DFT results

We ran transition-state theory on optB88-vdW//r2SCAN+rVV10 (no better than guessing on published processes) on the initial uptake of tetrakis(ethylmethylamido)hafnium with no inhibitor on Mo(110), with half a layer of O in threefold hollows (2×1) versus amorphous SiO2 with 4.1 OH per nm² (precursor at 10 Pa) (remark: r2SCAN+rVV10 missed its lab check on sticking probabilities; first steps on ideal surfaces, not a film's selectivity; one patch of a glass that a learned potential made; the slab has a lower form; this approach missed its lab check on selectivity; uptake on O-covered Mo may be too high; uptake on SiO2 may be too high) and found that its log10[R(O-covered Mo)/R(SiO$_{2}$)] at T = 150 °C is 0.0, its log10[R(O-covered Mo)/R(SiO$_{2}$)] at T = 250 °C is 0.0 and its log10[R(O-covered Mo)/R(SiO$_{2}$)] at T = 350 °C is 0.0.